Calculated properties

formula & system & theory & remark & XPS chemical shift of Al 2p3/2 from the substrate component [eV] & initial-state Al 2p3/2 chemical shift referenced to the substrate signal [eV] & final-state (screening) contribution to the Al 2p3/2 binding energy shift from the substrate line [eV] \\
\hline
hydroxylated α-Al2O3(0001), with 15.3 bridging OH per nm² & Al atom (in C4H13AlN; bonded to 2 H and N, and to 2 O of the surface) of the adsorbed product of the step O-H* + AlH3(NEtMe2) → O-AlH2(NEtMe2)* + H2, coverage 0.73 per nm² & r²SCAN ΔSCF on r²SCAN+rVV10 geometries & its lab check passed, but had no case like this; the product may have lower forms & -0.18 & -0.16 & -0.02 \\